Computed values

Compound & Space group & Functional & B0 [GPa] \\
\hline
tetragonal ordered InP0.5As0.5 & P-4m2 & PBE+rVV10L & 56 \\